Calculated properties

TaWInC [P-6m2]; HSE06; lowest Γ-point phonon frequency excluding acoustic modes (imaginary reported as negative) 52.15 cm⁻¹